DFT results

formula  case  theory  remark  mean static permittivity (at fixed strain)  lowest principal static permittivity (at fixed strain)  middle principal static permittivity (at fixed strain)  highest principal static permittivity (at fixed strain)
Gd-doped, O-deficient tetragonal Hf0.25Zr0.75O2 (P42/nmc) with Gd on 6.25% of cation sites and compensating vacancies on 1.56% of O sites  stress-free, Zr23Hf7Gd2O63 SQS supercell, one configuration  HSE06 hybrid DFT  the same calculation in r2SCAN+rVV10 missed its lab check  39.3  21.4  45.0  51.6